compound  system  method  remark  ε(+1/0) − E_VBM, a-Y2O3 [eV]  trap level (+1/0) below EC of a-Y2O3 [eV]  ε(+1/0) − E_VBM, a-SiO2 [eV]  trap level (+1/0) below EC of a-SiO2 [eV]
O-vacancy defect near the interface of an amorphous Y2O3 film on amorphous SiO2  layer: amorphous Y2O3, distance from interface 1: 0.7 Å, bonded atoms: 1 Si + 3 Y  hybrid DFT (HSE06)  one site in one model; a nearby site is lower; a lower state of another sort isn't counted; this method missed its lab check  2.36  2.79  3.80  3.67